Crystal, Functional, Shortest bond from adsorbate C to surface Mo [Å], Shortest bond from adsorbate H to surface Mo [Å], Longest C-H bond length within the adsorbate [Å], Longest C-C bond length within the adsorbate [Å]
CH2CCH2(ads) on Mo(321), rev-vdW-DF2, 2.15, 2.02, 1.16, 1.49